Computed values

We ran r2SCAN+rVV10 on Ag2ZnAlF7 [Imma] and found that its heat of formation is -2.59 eV/atom. When monoclinic In3AsSe3 [Cm] is calculated with hybrid DFT (HSE06), the calculated minimum direct energy gap is 0.92 eV and the calculated E_g (with SOC) is 0.89 eV. When orthorhombic gallium sulfide (Ga4S3) [Pnnm] is calculated with r2SCAN+rVV10, the cell volume per atom is 20.5 Å^3/atom. We ran DFT (r2SCAN) on monoclinic palladium boride (Pd5B) [P21/c] and found that its B_0 is 173 GPa. When the (121) facet of monoclinic yttrium cobalt selenide (Y4CoSe3) [P2/c] is calculated with DFT (r2SCAN) (remark: on (121), O next to Y, H to Co and Y), the ΔE‡_diss(H2O*, r²SCAN) is 0.15 eV, the r2SCAN energy of H2O fragments coadsorbed on neighboring sites is -2.58 eV and the transition-state (TS) energy for H2O splitting at the r2SCAN level is -0.786 eV. We ran r2SCAN+rVV10 on orthorhombic ordered In0.5Ga0.5As0.5P0.5 [Pmm2] and found that its B_0 is 72 GPa. We ran DFT (r2SCAN) on the (133) facet of orthorhombic barium zinc beryllium oxide (Ba8Zn15BeO24) [Fmm2] and found that its surface energy γ is 0.94 J m-2. We ran r2SCAN+rVV10 on Zr3GeTe3 [I4132] and found that its magnetic moment is 0.00 μ_B/atom. We ran HSE06, as a correction to r2SCAN+rVV10 on the (310) surface of spinel CoCr2O4 [Fd-3m] (remark: from the mean of two faces 0.7 eV apart) and found that its IP_HSE06 is 6.05 eV and its electron affinity χ calculated with HSE06 is 2.21 eV. We ran DFT (r2SCAN) on orthorhombic intermetallic Ni5Ir3 [Cmmm] and found that its magnetic moment is 0.34 μ_B/atom. When rhombohedral Al2C3N6 [R-3c] is calculated with hybrid DFT (HSE06), the calculated minimum direct energy gap is 4.21 eV. When the (110) facet of tetragonal Ti4GeSb2 [I4/mcm] is calculated with DFT (r2SCAN) (remark: on (110), with the saddle 0.37 eV below the gas), the kinetic barrier to dissociative adsorption of NH3 gas with the r2SCAN meta-GGA is 0.00 eV. We ran the RPA on formation and cohesion (on r2SCAN's orbitals) on BiCo2O6 [P42/mnm] and found that its RPA cohesive energy is 3.74 eV/atom. We ran DFT (r2SCAN) on the (010) facet of orthorhombic ordered Mg0.75Zn0.25Se [Pmn21] and found that its E_ad (intact H2, r2SCAN) is -0.15 eV. When tetragonal Al2GeTe [I-42d] is calculated with hybrid DFT (HSE06), the cell volume per atom is 26.8 Å^3/atom. We ran hybrid DFT (HSE06) on orthorhombic strontium zinc oxide (Sr2Zn3O5) [Immm] and found that its cell volume per atom is 13.0 Å^3/atom. We ran DFT (r2SCAN) on rhombohedral aluminum germanide (Al6Ge5) [R-3c] and found that its density is 3.95 g/cm^3, its E_compound − E_competing phases is 47 meV per atom and its atomisation energy per atom is 3.68 eV/atom. We ran DFT (r2SCAN) on tetragonal hafnium niobium antimonide (HfNbSb) [I4/mmm] and found that its density is 10.42 g/cm^3, its atomisation energy per atom is 5.60 eV/atom and its DOS at the Fermi level is 0.51 per eV per atom. When interstitial Ag in Zn2TeSe [P-4m2] is calculated with r2SCAN+rVV10, the volume occupied by a single inserted Ag atom is 20.4 Å3 and the difference in total cell magnetic moment (with minus without one interstitial Ag atom) is 0.00 Bohr magnetons. When orthorhombic Ca2BN2F [Pnma] is calculated with hybrid DFT (HSE06), the calculated band-gap energy is 4.13 eV. When the (0001) facet of rhombohedral palladium mercury lead selenide (Pd3HgPbSe2) [R-3m] is calculated with DFT (r2SCAN), the surface energy γ is 0.48 J m-2. When the (100) surface of DyScTe [P4/nmm] is calculated with DFT (r2SCAN), the electron work function is 3.21 eV. When monoclinic WIn15Se16S8 [Cm] is calculated with r2SCAN+rVV10, the B_0 is 19 GPa. We ran hybrid DFT (HSE06) on stannite-type ZnAg2GeS4 and found that its calculated minimum direct energy gap is 1.75 eV. In experiments on ZnAg2GeS4 (I-42m), the band gap is 2.5 eV (tetragonal). We ran DFT (r2SCAN) on cubic yttrium scandium oxide (Y3ScO) [Pm-3m] and found that its density is 4.64 g/cm^3, its E_compound − E_competing phases is 97 meV per atom, its atomisation energy per atom is 5.04 eV/atom and its DOS at the Fermi level is 0.87 per eV per atom. When hexagonal magnesium iron germanide (MgFe6Ge6) [P6/mmm] is calculated with DFT (r2SCAN), the magnetic moment is 0.00 μ_B/atom. When kesterite ZnAg2SiSe4 is calculated with TASK, the calculated min. direct gap minus E_g (TASK mGGA) is 0.00 eV. We ran hybrid DFT (HSE06) on Ga3AlP4 [I-42m] and found that its calculated minimum direct energy gap is 2.30 eV. We ran hybrid DFT (HSE06) on CdI2-type HfS2 and found that its calculated minimum direct energy gap is 2.82 eV and its calculated E_g (with SOC) is 1.84 eV. Experimentally, it has a band gap of 1.96 eV (indirect). We ran r2SCAN+rVV10 on monoclinic lithium calcium manganese antimonide (LiCa8Mn15Sb16) [Cm] and found that its density is 4.96 g/cm^3, its E_compound − E_competing phases is 4 meV per atom, its atomisation energy per atom is 3.54 eV/atom and its DOS at the Fermi level is 0.13 per eV per atom. When monoclinic Cu2SiS3 [Cc] is calculated with DD-RSH-CAM with spin-orbit coupling, the calculated E_g^dir − E_g (DD-RSH-CAM) is 0.00 eV. When Bi2TeO6 [Cmce] is calculated with DFT (r2SCAN), the r2SCAN electronic dielectric constant is 5.42.